trigonal Ag2InAlO4 (P-3m1, No. 164), hole carriers
functional: HSE06 + spin-orbit coupling
Seebeck coefficient at 900 K (doping 1e+18 per cm³): 853 μV/K
Seebeck coefficient at 900 K (doping 1e+19 per cm³): 654 μV/K
Seebeck coefficient at 900 K (doping 1e+20 per cm³): 456 μV/K
Seebeck coefficient at 900 K (doping 1e+21 per cm³): 256 μV/K

monoclinic Sr2SnBiP (P21/m, No. 11), hole carriers
functional: HSE06 + spin-orbit coupling
Seebeck coefficient at 900 K (doping 1e+18 per cm³): -189 μV/K
Seebeck coefficient at 900 K (doping 1e+19 per cm³): 135 μV/K
Seebeck coefficient at 900 K (doping 1e+20 per cm³): 241 μV/K
Seebeck coefficient at 900 K (doping 1e+21 per cm³): 86 μV/K

monoclinic SrCa4Se5 (C2/m, No. 12), free carriers (electrons)
functional: HSE06 + spin-orbit coupling
Seebeck coefficient at 900 K (doping 1e+18 per cm³): -630 μV/K
Seebeck coefficient at 900 K (doping 1e+19 per cm³): -432 μV/K
Seebeck coefficient at 900 K (doping 1e+20 per cm³): -239 μV/K
Seebeck coefficient at 900 K (doping 1e+21 per cm³): -77 μV/K

SrGe2O5 (P-1), electrons
functional: r2SCAN + spin-orbit coupling
Seebeck coefficient at 900 K (doping 1e+18 per cm³): -503 μV/K
Seebeck coefficient at 900 K (doping 1e+19 per cm³): -307 μV/K
Seebeck coefficient at 900 K (doping 1e+20 per cm³): -132 μV/K

Ba2Ca2Sb2O (I4/mmm), holes
functional: r2SCAN + spin-orbit coupling
remark: The undoped crystal's own electrons and holes change the coefficient by 10 μV/K or more up to 10¹⁸ per cm³ at 600 K and up to 10¹⁹ at 900 K, and the second set's often at heavier doping and lower temperature too. Those values hang on the gap, and on giving electrons and holes the same relaxation time. r2SCAN usually makes a gap too narrow. HSE06 gives these bands a gap of 0.72 eV
Seebeck coefficient at 900 K (doping 1e+18 per cm³): 128 μV/K
Seebeck coefficient at 900 K (doping 1e+19 per cm³): 312 μV/K
Seebeck coefficient at 900 K (doping 1e+20 per cm³): 152 μV/K
Seebeck coefficient at 900 K (doping 1e+21 per cm³): 72 μV/K

BaGaSnH (P3m1), electrons
functional: HSE06 + spin-orbit coupling
Seebeck coefficient at 900 K (doping 1e+18 per cm³): -499 μV/K
Seebeck coefficient at 900 K (doping 1e+19 per cm³): -434 μV/K
Seebeck coefficient at 900 K (doping 1e+20 per cm³): -249 μV/K
Seebeck coefficient at 900 K (doping 1e+21 per cm³): -99 μV/K

orthorhombic LaI3 (Cmcm, No. 63), free carriers (electrons)
functional: r2SCAN + spin-orbit coupling
Seebeck coefficient at 900 K (doping 1e+18 per cm³): -692 μV/K
Seebeck coefficient at 900 K (doping 1e+19 per cm³): -494 μV/K
Seebeck coefficient at 900 K (doping 1e+20 per cm³): -298 μV/K
Seebeck coefficient at 900 K (doping 1e+21 per cm³): -116 μV/K

monoclinic BaIn2O4 (P21/c, No. 14), hole carriers
functional: r2SCAN + spin-orbit coupling
Seebeck coefficient at 900 K (doping 1e+18 per cm³): 720 μV/K
Seebeck coefficient at 900 K (doping 1e+19 per cm³): 522 μV/K
Seebeck coefficient at 900 K (doping 1e+20 per cm³): 323 μV/K
Seebeck coefficient at 900 K (doping 1e+21 per cm³): 121 μV/K